DFT results

Task: estimate the RPBE on r2SCAN+rVV10 geometries result for the short-circuited V(110)/Pca2_1-Hf<sub>0.5</sub>Zr<sub>0.5</sub>O<sub>2</sub>(001)/V(110) heterostructure (single-domain ordered-alloy slab with 8 cation planes, bcc vanadium strained to fit it, atomically abrupt interfaces, polarization measured from the cubic fluorite structure) (remark: the same calculation in HSE06 missed its lab check).
Answer: electron SBH at the interface on the tail side of the polarization vector 0.94 eV, electron injection barrier at the electrode to which the polarization points 0.50 eV, depth of the valence-band maximum below the electrode Fermi level (P away from the interface) 3.21 eV and Φ<sub>p</sub> (P pointing toward the interface) 3.66 eV